formula & symmetry & theory & formation energy [eV/atom] \\
\hline
Ba$_{4}$SbBr$_{3}$ & P2/c & r2SCAN+rVV10 & -1.84 \\